CoMn₂Ti₂S₈ [C2/m], absolute temperature 300 K
functional: r2SCAN
median mean free path Λ of thermal energy carriers: 18 nm
median group speed of heat-conducting phonon modes: 2.9 km s⁻¹
median lifetime of heat-carrying phonons: 5.6 ps

ordered CdGeAs₁.₅P₀.₅ [C2], absolute temperature 600 K
functional: r2SCAN+rVV10
median mean free path Λ of thermal energy carriers: 93 nm
median group speed of heat-conducting phonon modes: 2.3 km s⁻¹
median lifetime of heat-carrying phonons: 36 ps

Ca₃Si₂O₇ [Ima2], absolute temperature 600 K
functional: r2SCAN
median mean free path Λ of thermal energy carriers: 9.7 nm
median group speed of heat-conducting phonon modes: 3.5 km s⁻¹
median lifetime of heat-carrying phonons: 2.7 ps

YAgSeS [P2₁], absolute temperature 300 K
functional: r2SCAN
median mean free path Λ of thermal energy carriers: 17 nm
median group speed of heat-conducting phonon modes: 1.9 km s⁻¹
median lifetime of heat-carrying phonons: 8.6 ps

SrV₂O₅ [Pmmn], absolute temperature 300 K
functional: r2SCAN+U
median mean free path Λ of thermal energy carriers: 29 nm
median group speed of heat-conducting phonon modes: 3.0 km s⁻¹
median lifetime of heat-carrying phonons: 9.8 ps

Sr₂GaSbSe₅ [Cmc2₁], absolute temperature 300 K
functional: r2SCAN+rVV10
median mean free path Λ of thermal energy carriers: 12 nm
median group speed of heat-conducting phonon modes: 1.7 km s⁻¹
median lifetime of heat-carrying phonons: 6.2 ps

Cu₂O [I4₁/amd], absolute temperature 300 K
functional: r2SCAN
median mean free path Λ of thermal energy carriers: 1.9 nm
median group speed of heat-conducting phonon modes: 2.6 km s⁻¹
median lifetime of heat-carrying phonons: 0.86 ps

Y₂GeO₅ [P2₁/c], absolute temperature 600 K
functional: r2SCAN
median mean free path Λ of thermal energy carriers: 17 nm
median group speed of heat-conducting phonon modes: 3.2 km s⁻¹
median lifetime of heat-carrying phonons: 4.0 ps

Co₂GeS₄ [Fd3̄m], absolute temperature 600 K
functional: r2SCAN
median mean free path Λ of thermal energy carriers: 5.8 nm
median group speed of heat-conducting phonon modes: 2.7 km s⁻¹
median lifetime of heat-carrying phonons: 2.2 ps

BaCaPb [Pnma], absolute temperature 600 K
functional: r2SCAN
median mean free path Λ of thermal energy carriers: 13 nm
median group speed of heat-conducting phonon modes: 1.4 km s⁻¹
median lifetime of heat-carrying phonons: 9.3 ps

Ba₂CaFeO₆ [Fm3̄m], absolute temperature 300 K
functional: r2SCAN+U
median mean free path Λ of thermal energy carriers: 68 nm
median group speed of heat-conducting phonon modes: 2.9 km s⁻¹
median lifetime of heat-carrying phonons: 24 ps

B2 RuAl [Pm-3m], at 300 K
functional: r2SCAN
median mean free path Λ of thermal energy carriers: 220 nm
median group speed of heat-conducting phonon modes: 3.4 km s⁻¹
median lifetime of heat-carrying phonons: 59 ps

Ca₂ZnO₃ [Cmc2₁], absolute temperature 300 K
functional: r2SCAN
median mean free path Λ of thermal energy carriers: 35 nm
median group speed of heat-conducting phonon modes: 3.4 km s⁻¹
median lifetime of heat-carrying phonons: 9.5 ps

Li₂In₂SiS₆ [Cc], absolute temperature 600 K
functional: r2SCAN
median mean free path Λ of thermal energy carriers: 28 nm
median group speed of heat-conducting phonon modes: 2.2 km s⁻¹
median lifetime of heat-carrying phonons: 11 ps

Bi2FeTiO6 [P1], at 300 K
functional: r2SCAN+U
median mean free path Λ of thermal energy carriers: 21 nm
median group speed of heat-conducting phonon modes: 2.1 km s⁻¹
median lifetime of heat-carrying phonons: 8.3 ps

M-YTaO₄ [C2/c], absolute temperature 300 K
functional: r2SCAN
median mean free path Λ of thermal energy carriers: 22 nm
median group speed of heat-conducting phonon modes: 2.9 km s⁻¹
median lifetime of heat-carrying phonons: 6.8 ps